Computed values

HSE06 gives the Pb₂SeTe(0 1 0) surface (space group C2/m, #12) (11.1 Å thick film) an EA of 4.14 eV.
HSE06 predicts that the VMgN₂(112̄0) surface (space group R3̄m, #166) (8.7 Å thick film) (remark: doubtful) has an EA of 3.10 eV.
r2SCAN+D3(BJ) predicts that a two-dimensional structure of Ga₂TeSe (space group C2/m, #12) (3L) has an EA of 4.04 eV.
r²SCAN predicts that a sheet of Pd2SeS3 (space group Pc) (2 layers) has an EA of 4.69 eV.
GGA-PBEsol gives the Hg₂K₂AsSb(112̄0) surface (space group P3m1, #156) (9.3 Å thick film) an EA of 3.11 eV.
GGA-PBEsol predicts that the ScSr₂O₃Cl(1 0 0) surface (space group P4/nmm, #129) (6.1 Å thick film) has an EA of 1.75 eV.
TASK predicts that the (11-20) surface of PbCd2STe2 (space group P3m1) (7.0 Å film) has an EA of 2.66 eV.
r²SCAN predicts that the HgCdO₂(112̄0) surface (space group R3̄m, #166) (7.0 Å thick film) has an EA of 4.34 eV.
GGA-PBEsol gives the (001) surface of wolframite-type GaTaO4 (space group P2/c) (9.9 Å film) an EA of 4.09 eV.
HISS predicts that the PdCs₂Sb₂(0 1 0) surface (space group Cmcm, #63) (7.5 Å thick film) has an EA of 1.20 eV.
r2SCAN+D3(BJ) predicts that a two-dimensional structure of GaInSTe (space group P3̄m1, #164) (1-layer) (remark: doubtful) has an EA of 4.79 eV.
HSEsol predicts that a two-dimensional structure of Pt₂S₃Se has an EA of 4.32 eV.
WC predicts that the (100) surface of CdHg2SeO6 (space group P-1) (11.9 Å film) has an EA of 5.58 eV.
r²SCAN gives the Ruddlesden-Popper barium orthostannate(1 0 0) surface (space group I4/mmm, #139) (8.3 Å thick film) an EA of 1.65 eV.
r²SCAN predicts that a two-dimensional structure of ZnSn₄MgO₆ (space group Cm, #8) (2L) (remark: doubtful) has an EA of 3.37 eV.
GGA-PBEsol gives the SrNa₂O₂(112̄0) surface (space group P3̄m1, #164) (11.2 Å thick film) an EA of 1.67 eV.
GGA-PBEsol gives the CuRb₂Cs₃Sb₂(112̄0) surface (space group R3̄m, #166) (12.5 Å thick film) an EA of 1.81 eV.
r2SCAN+D3(BJ) gives the AlIn₄N₅(0 1 0) surface (space group Cm, #8) (3.4 Å thick film) (remark: doubtful: the cells may differ in a second way, such as a distortion that only some of them made, so their differences needn't come from the stated change) an EA of 3.92 eV.
HSE06 gives the (001) surface of IrAsTe (space group P213) (9.2 Å film) an EA of 4.51 eV.
r²SCAN gives a (101̄0) thin film of Ba₃Na₃AsSb₂ (roughly 7 angstroms thick, using the ordered phase's crystallographic axes, outermost barium atoms replaced by strontium) an EA of 2.86 eV.
r²SCAN gives the (100) surface of MgHg2S3 (space group Cmc21) (12.3 Å film) an EA of 4.41 eV.
Measurements on ZrO2 (phase not stated) find an electron affinity of 2.4 eV. optPBE-vdW gives the monoclinic zirconia(1 1 0) surface (7.3 Å thick film) an EA of 2.49 eV.
r2SCAN+D3(BJ)-ATM predicts that the CdK₂O₂(0 1 0) surface (space group Pbcn, #60) (6.1 Å thick film) (remark: doubtful: the cells may differ in a second way, such as a distortion that only some of them made, so their differences needn't come from the stated change) has an EA of 1.60 eV.
r²SCAN predicts that the Ag₅F₃Br₂(1 0 0) surface (space group C2/m, #12) (15.4 Å thick film) has an EA of 5.29 eV.
r²SCAN gives the Zn₂SnCs₂Te₄(0 1 0) surface (space group C2/m, #12) (6.7 Å thick film) an EA of 1.59 eV.
revTPSS predicts that the (001) surface of TiSiO4 (space group P-421m) (5.7 Å film) has an EA of 4.74 eV.
r2SCAN+D3(BJ) predicts that a two-dimensional structure of SbS₂ (space group C2/m, #12) (1-layer) has an EA of 3.32 eV.
HSE06@PBE gives the (0001) surface of ilmenite-type ZnSnO3 (space group R-3) (4.7 Å film) an EA of 3.75 eV.
HISS predicts that the Cu₃TiO₄(0 1 0) surface (space group Cm, #8) (5.9 Å thick film) has an EA of 6.43 eV.
vdW-DF3-opt2 predicts that the CaCs₂F₄(0 0 1) surface (space group I4/mmm, #139) (7.4 Å thick film) has an EA of 1.25 eV.
GGA-PBEsol gives a sheet of CuI an EA of 2.57 eV.
r²SCAN gives the Zn₂CdS₂Te(112̄0) surface (space group P3m1, #156) (8.1 Å thick film) an EA of 3.75 eV.